bare monoclinic-phase HfO2 (001) substrate, reacted SiMe3Cl (split into C3H9Si (on O) and Cl (on Hf)), adsorbed at an areal density of 0.95/nm²
functional: r2SCAN on r2SCAN+rVV10 geometries
remark: the surface is metastable, as it has a lower form; other products may be lower
shift of the vacuum level by the adsorbate (relative to the adsorbate-free surface): -0.25 eV